Within SCAN, Fe (iron) in No. 139 (+2% biaxial strain in (001), no Poisson relaxation) is found to have a calculated energy band gap of 0.00 eV. In the lab, unstrained Fe (phase not stated) shows a band gap of 0 eV (a metal, no gap).

Within LDA, WMo4As4P in Cm (+2.4% biaxial strain in the (001) plane) is found to have a calculated energy band gap of 0.00 eV.

Within PBE, Li3Ge in No. 225 is found to have a calculated energy band gap of 0.00 eV.

Ga4PAsSb2 in No. 6 was studied in HSE06+D3(BJ), where its calculated energy band gap equals 0.63 eV.

Within PBE, AlAs (aluminum arsenide) ((001)-plane biaxial strain: +0.75%) is found to have a calculated energy band gap of 1.42 eV. In the lab, unstrained AlAs (cubic, F-43m) shows a band gap of 2.16 eV (indirect).

MgZnO2 in No. 6 (+1% biaxial strain in (001), no Poisson relaxation) was studied in LDA, where its calculated energy band gap equals 2.13 eV. In experiments on Mg0.5Zn0.5O (alloy), the band gap is 4.5 eV (film, metastable solid solution).

Within HSE06@PBE, Ca6N2SbAs in Fm-3m is found to have a calculated energy band gap of 1.57 eV.

Within HSE06@PBE, W2Mo2STe7 in No. 6 (+2% [100] uniaxial strain) is found to have a calculated energy band gap of 1.04 eV.

Within LAK, W2MoTiSi5 in Cm is found to have a calculated energy band gap of 0.00 eV.

Within PBE0@PBE, W4S3Se5 in No. 8 (Cm atomic arrangement with 40% mixed pairs) is found to have a calculated energy band gap of 2.05 eV.

Within PBE, Sn3GeSi2N8 in No. 6 ((001)-plane biaxial strain: -1%) is found to have a calculated energy band gap of 1.01 eV.

Within PBEsol, tetragonal PbTiO3 in P4mm (at 16 GPa) is found to have a calculated energy band gap of 1.44 eV.

SrLa2SnO6 in P21/c was studied in HSE06@PBE, where its calculated energy band gap equals 3.44 eV.

Within GW (G0W0 from PBE), AgLiCl2 in R-3m (+1% uniaxial strain along [0001]) is found to have a calculated energy band gap of 4.37 eV.

Within LDA, HfNb5CN5 in No. 156 (pressurized to 12 GPa) is found to have a calculated energy band gap of 0.00 eV.

Within HSE06@PBE, MgSnO2 in No. 11 is found to have a calculated energy band gap of 2.67 eV.